crystal & space group & system & theory & remark & result \\
\hline
a free-standing (101) film of 3 cation layers cut from monoclinic (P21/c) Hf0.5Zr0.5O2 & - & Hf and Zr in alternate planes, bare & HSE06 on r2SCAN+rVV10 geometries & not checked against measurements; the film left that phase as it relaxed, and what it became depends on the search; the k-mesh can miss a band edge & calculated band gap (counting any surface states) 6.16 eV \\
elementary step SiH2I2* → SiH2I* + I* on the Si termination of NiSi2(111) at 7.8 nm⁻² Cl precoverage & - & cell cross-section 1.15 nm^2 & r2SCAN+rVV10//rev-vdW-DF2 & the same calculation in rev-vdW-DF2 missed its lab check on clean surfaces' barriers; the barrier may be too high, as the path starts above the reactants' lowest state; the surface itself rearranges; the layer rearranges into a higher form than its reference, and a lower one may exist & intrinsic activation energy of the surface step, from the adsorbed reactant 3.06 eV; apparent activation energy relative to the gas-phase reactant 2.71 eV; transition-state destabilization relative to the clean surface, both energies referenced to the gas (positive = less stable) 2.94 eV \\
silanol-terminated SiO2 (α-cristobalite, (101) face) with 4.9 single ≡Si–OH sites per nm² & - & C atom (bonded to 3 H and C; one of 4 alike) of intact adsorbed Zr(OEt)4, coverage 0.61 × 10¹⁴ cm⁻² & PBEsol ΔSCF on r2SCAN+rVV10 geometries & not checked against measurements & core-level C 1s binding-energy shift (relative to C bonded to 3 H and C in gaseous Zr(OEt)4) -0.17 eV \\
diamond-cubic Ge & Fd-3m, No. 227 & interstitial manganese atom, at the measured lattice, charge +1, spin 2, about C3v symmetry, nucleus: Ge with 4 Ge at 2.44 to 2.45 Å, 6.32 Å from the atom with the most spin, mean of 6 alike & r2SCAN on HSE06 geometries & the isotropic part lacks core polarization & ⁷³Ge Fermi contact hyperfine interaction 1.90 MHz; ⁷³Ge anisotropic hf coupling A_aniso (A∥ = A_iso + 2A_aniso) -0.05 MHz \\
In-Zn-O in the amorphous phase (In:Zn at. ratio 1:2) & - & O atom (bonded to 2 In and 2 Zn; 3.39 Å from the defect) at an O vacancy holding one H (charge -1; as H on metal; the missing O was bonded to 4 Zn; nearest metals Zn at 1.7 Å, Zn at 1.7 Å, Zn at 1.9 Å, Zn at 2.3 Å and Zn at 3.2 Å) & HSE06 on r2SCAN geometries & such values missed their lab check; a learned potential made the glass; it may ionize in a larger cell; metals trap two of the electrons, and in HSE06 such forms are almost never as stable as charge +1; the sign means little, as η is near 1 & ¹⁷O quadrupole coupling C_Q (eQV_zz/h) -2.99 MHz \\
Ru(C6H6)(chd) adsorbed on Al/Ru-terminated RuAl(110) & - & chd: 1,3-cyclohexadiene & detailed balance with unit sticking on r2SCAN+rVV10//rev-vdW-DF2 & the same calculation in rev-vdW-DF2 missed its lab check on binding energies; the slab's lower magnetic state isn't used & log10 of the desorption rate constant in s⁻¹ at 200 °C 4.3; log10 of the desorption rate constant in s⁻¹ at 300 °C 6.5; log10 of the desorption rate constant in s⁻¹ at 400 °C 8.1 \\
Sc in place of one Si atom in the top plane of the Si/Ti-terminated C54-TiSi2(131) surface & - & axes a < b < c & rev-vdW-DF2 & - & perpendicular height of scandium measured from the outermost atoms of the clean surface 0.47 Å; shift of Sc from its lattice site 0.50 Å; Sc–Si nearest-neighbour distance 2.70 Å; Sc–Ti nearest-neighbour distance 2.77 Å; partial charge on Sc from Bader analysis 0.96 e; largest atomic displacement in the host lattice 0.15 Å \\
sinoite (Si2N2O) & - & complex formed by phosphorus substituting for silicon and phosphorus substituting for silicon, charge 0, atom: P with 1 O at 1.61 Å and 2 N at 1.76 to 1.78 Å, part of the defect & HSE06 ΔSCF on r2SCAN geometries & such values missed their lab check, which had only other elements & P 2p core-level shift with respect to P_Si in the +1 charge state -3.31 eV \\
gas-phase dissociative electron attachment e⁻ + La(NMe2)3 → La(NMe2)2⁻ + NMe2 & - & - & r2SCAN-D4//ωB97X-D3(BJ) & not checked against measurements & thermodynamic energy threshold E_thr at 0 K 2.71 eV \\
wurtzite AlN & - & bismuth substituting for aluminum, neutral charge state & r2SCAN + T-matrix & not checked against measurements & lowest resonant phonon-scattering frequency, sharp or broad, from the scattering phase shifts 2.4 THz \\
Ni-Sn compound Ni3Sn4 & C2/m, No. 12 & Ni3Sn4-type structure, axes b < c < a, β = 105°, in shear on (100) along [010], other stresses relaxed & r2SCAN & - & bond distance r_Ni–Sn (bond with the largest elongation, shear strain 17.5%) 2.819 Å; bond distance r_Ni–Sn (bond with the largest elongation, shear strain 21%) 2.876 Å; bond distance r_Ni–Sn (bond with the largest elongation, shear strain 24.5%) 2.941 Å; bond distance r_Ni–Sn (bond with the largest elongation, shear strain 26.2%) 2.978 Å; bond distance r_Ni–Sn (bond with the largest elongation, shear strain 28%) 3.234 Å \\
single palladium atom substituted into the titanium lattice 4.5 Å beneath the (0001) face & - & - & r2SCAN+rVV10 on rescaled rev-vdW-DF2 geometries & the same calculation in rev-vdW-DF2 missed its lab check on pure metals; magnetic, but relaxed without spin & E_f(Pd_Ti) with respect to solid Pd and Ti -0.89 eV \\
glassy TiO2 & - & one triplet O2 molecule, bottleneck of one cell, d(center–nearest atom) = 1.75 Å in the unperturbed host, guest–host d_min = 2.00 Å for O···O & r2SCAN on r2SCAN+rVV10 geometries & not checked against measurements; a learned potential made the glass; bonds of the glass change; the search can miss sites where the gas takes an electron or reacts; what the saddle joins is unconfirmed; the gas is partly an ion, which semilocal DFT favours; some of the gas's spin passes to the glass; a lower path may be missing; the top is approximate, as no saddle converged & Ea for permeation (highest transition state on the easiest route through the glass vs. the free gas) 3.83 eV; activation energy for diffusion, from the most stable site to the top of the easiest path through the glass 2.58 eV \\
dissociation of adsorbed AlI3 into adsorbed AlI2 and I on Al/Ir-terminated IrAl(110) with 7.8 preadsorbed Cl atoms per nm² & - & cell cross-section 1.02 nm^2 & optB88-vdW//rev-vdW-DF2 & the same calculation in rev-vdW-DF2 missed its lab check on clean surfaces' barriers; the barrier may be too high, as the path starts above the reactants' lowest state; the saddle is mainly another motion than the bond's breaking; it binds differently on the clean surface & transition-state destabilization relative to the clean surface, both energies referenced to the gas (positive = less stable) 2.91 eV \\
B1 N1 & F-43m, No. 216 & complex formed by magnesium substituting for boron and oxygen substituting for nitrogen, global-minimum configuration found for each charge state & r2SCAN & not checked against measurements & lowest principal elastic dipole moment at charge 0 (positive sign: defect expands the lattice) 22.3 eV; second-largest principal component of the elastic dipole tensor for charge state 0 (positive if the defect expands the lattice) 23.8 eV; highest principal component of the elastic dipole tensor, P_max (charge state 0, positive for expansion of the host) 23.8 eV \\
SiHCl3 adsorbed on bare hexagonal La2O3(0001) & - & undissociated, 0.83 molecules/nm² & r2SCAN+rVV10 & at best metastable, as a reacted form is lower in r2SCAN+rVV10 & shortest adsorbate–surface Cl–La distance 2.98 Å; shortest adsorbate–surface H–La distance 2.50 Å; shortest adsorbate–surface Si–O distance 1.71 Å; maximum change in Si–Cl bond length upon adsorption 0.132 Å; maximum change in Si–H bond length upon adsorption 0.047 Å \\